Calculated properties

formula; space group; system; expt.; theory; remark; result
Na4CdTl3; P-4m2, tetragonal; -1% biaxial strain in the (100) plane; -; PBEsol; -; density of states N(E) averaged over approximately E_F ± 0.2 eV 0.271 states/eV per atom
Ta2Ru2PtCo3; C2/m, monoclinic; -; -; PBE; -; density of states N(E) averaged over approximately E_F ± 0.2 eV 0.948 states/eV per atom
PtMoSe3Te; P3m1; -; -; r2SCAN; -; density of states N(E) averaged over approximately E_F ± 0.2 eV 0.540 states/eV per atom
Hf3TiC4; Pmmm; +2% biaxial strain in the (001) plane; -; PBEsol; -; "density of states N(E) averaged over approximately E_F ± 0.2 eV 0.150 states/eV per atom; elastic strain energy 15.85 meV atom⁻¹; average in-plane stress (tensile positive) 10.55 GPa"
delta-WN; -; +2% biaxial strain in the (0001) plane; -; r2SCAN; -; "density of states N(E) averaged over approximately E_F ± 0.2 eV 0.511 states/eV per atom; mean Fermi speed 6.970 10⁵ m/s"
TiMo7; C2/m, monoclinic; -3% uniaxial strain along [001], other dimensions held; -; PBEsol; -; density of states N(E) averaged over approximately E_F ± 0.2 eV 0.504 states/eV per atom
Ta2Nb2WB5; R-3m, rhombohedral; on the lattice of Ta2Nb2WC5; -; PW91; -; density of states N(E) averaged over approximately E_F ± 0.2 eV 0.232 states/eV per atom
CoCu; P-6m2; -; -; WC; -; "density of states N(E) averaged over approximately E_F ± 0.2 eV 0.910 states/eV per atom; mean Fermi speed 3.484 10⁵ m/s; electron spin polarization in an energy window around E_F -64.06 %; largest on-site spin moment 1.637 μB"
Ni6BSi2; P-62m, hexagonal; -; -; rSCAN; -; density of states N(E) averaged over approximately E_F ± 0.2 eV 0.426 states/eV per atom
Cd3S2Te; I4/mmm, tetragonal; -; -; r²SCAN+rVV10; -; density of states N(E) averaged over approximately E_F ± 0.2 eV 0.098 states/eV per atom
HfMo3N4; P2/m, monoclinic; -; -; SCAN; -; density of states N(E) averaged over approximately E_F ± 0.2 eV 0.422 states/eV per atom
HfZrTi2Si4; Pm, monoclinic; +3.6% biaxial strain in the (001) plane, other dimensions held; -; revTPSS; -; density of states N(E) averaged over approximately E_F ± 0.2 eV 0.298 states/eV per atom
rutile RuO2; -; -2.4% biaxial strain in the (001) plane; -; PBE; -; density of states N(E) averaged over approximately E_F ± 0.2 eV 0.515 states/eV per atom
SnGe; Pmma; -; -; PBEsol; doubtful; density of states N(E) averaged over approximately E_F ± 0.2 eV 0.101 states/eV per atom
In2Al2NAs3; Pm, monoclinic; +2.4% uniaxial strain along [100], other dimensions held; -; LDA; -; "density of states N(E) averaged over approximately E_F ± 0.2 eV 0.086 states/eV per atom; elastic strain energy 3.593 meV atom⁻¹; stress along the uniaxial loading direction (positive for tension) 2.400 GPa"
AuAlTe2; P3m1, trigonal; -3.6% biaxial strain in the (0001) plane; -; PBE; -; "density of states N(E) averaged over approximately E_F ± 0.2 eV 0.276 states/eV per atom; mean Fermi speed 3.563 10⁵ m/s"
LaPt3B; P6/mmm, hexagonal; +1.6% biaxial strain in the (0001) plane; -; PBE; -; "density of states N(E) averaged over approximately E_F ± 0.2 eV 0.452 states/eV per atom; elastic strain energy 7.621 meV atom⁻¹; average in-plane stress (tensile positive) 3.897 GPa"
Ge2Sc2Te5; R3m, rhombohedral; -; -; LDA; -; density of states N(E) averaged over approximately E_F ± 0.2 eV 0.202 states/eV per atom
TaN; P63mc; -; -; optB88-vdW; -; density of states N(E) averaged over approximately E_F ± 0.2 eV 0.205 states/eV per atom
WMoN2; Imm2, orthorhombic; +1% uniaxial strain along [100]; -; r²SCAN+rVV10; doubtful: the average over energy may be far from the value at the Fermi level itself, and can even change the other way; density of states N(E) averaged over approximately E_F ± 0.2 eV 0.412 states/eV per atom
Al2B2N3Sb; P-6m2, hexagonal; -; -; r²SCAN+rVV10; -; density of states N(E) averaged over approximately E_F ± 0.2 eV 0.420 states/eV per atom
Ta2Nb2CN3; P-6m2, hexagonal; -; -; PBE; doubtful; density of states N(E) averaged over approximately E_F ± 0.2 eV 0.384 states/eV per atom
Cd2AsI; P3m1; on the lattice of Hg2AsI; -; PBEsol; -; "density of states N(E) averaged over approximately E_F ± 0.2 eV 0.183 states/eV per atom; mean Fermi speed 4.868 10⁵ m/s"
bcc Sn; Im-3m; -; -; r2SCAN; -; "density of states N(E) averaged over approximately E_F ± 0.2 eV 0.555 states/eV per atom; mean Fermi speed 15.51 10⁵ m/s; C11 42.40 GPa; C12 58.38 GPa; C44 17.27 GPa"
ZnTiIr2; Fm-3m, cubic; -2.4% biaxial strain in the (111) plane; -; r2SCAN; doubtful; density of states N(E) averaged over approximately E_F ± 0.2 eV 0.078 states/eV per atom
L12 Ni3Mn; Pm-3m, cubic; -; ordered moment = 3.2 μB (for Mn, ordered alloy); PW91; -; "density of states N(E) averaged over approximately E_F ± 0.2 eV 1.107 states/eV per atom; electron spin polarization in an energy window around E_F 12.23 %; largest on-site spin moment 2.989 μB"
ThAu2Ge2; P4/nmm, tetragonal; -; -; r2SCAN; doubtful; density of states N(E) averaged over approximately E_F ± 0.2 eV 0.292 states/eV per atom
HfMoCN; P3m1, trigonal; -; -; PBEsol; -; "density of states N(E) averaged over approximately E_F ± 0.2 eV 0.355 states/eV per atom; mean Fermi speed 3.594 10⁵ m/s"
WVAs2Cl2; P-6m2, hexagonal; at 2 GPa; -; PBE+D3(BJ); -; density of states N(E) averaged over approximately E_F ± 0.2 eV 0.602 states/eV per atom
SnHgSeTe; Pmm2, orthorhombic; -; -; revPBE; -; "density of states N(E) averaged over approximately E_F ± 0.2 eV 0.218 states/eV per atom; mean Fermi speed 6.940 10⁵ m/s"
L10 AuCu; P4/mmm; -; -; WC; -; density of states N(E) averaged over approximately E_F ± 0.2 eV 0.308 states/eV per atom
HfCo2Si; P4/mmm, tetragonal; +0.5% uniaxial strain along [110]; -; PBEsol; -; "density of states N(E) averaged over approximately E_F ± 0.2 eV 0.718 states/eV per atom; elastic strain energy 0.196 meV atom⁻¹; stress along the uniaxial loading direction (positive for tension) 0.977 GPa"